According to DFT (PBE), the NbBiLi2O6(11-20) surface (space group R-3) (7.9 Å film) has a mean distance to the nearest neighbour of 1.947 Å, a distance between the film's outermost nuclei of 7.241 Å and a shortest distance between two atoms of 1.773 Å.
At the DFT (PBE) level, the (10-10) surface of Co2NiSi6 (space group P-3m1) (13.1 Å film) shows a mean distance to the nearest neighbour of 2.296 Å, a distance between the film's outermost nuclei of 11.92 Å and a shortest distance between two atoms of 2.267 Å.
At the DFT (PBEsol) level, the alpha-Zr(0001) surface (space group P6_3/mmc) (12.8 Å film) shows a mean distance to the nearest neighbour of 3.048 Å, a distance between the film's outermost nuclei of 10.01 Å and a shortest distance between two atoms of 3.015 Å.
According to r2SCAN meta-GGA, the (001) surface of IrCoGeSi (space group P21) (9.4 Å film) has a mean distance to the nearest neighbour of 2.338 Å, a distance between the film's outermost nuclei of 7.682 Å and a shortest distance between two atoms of 2.254 Å.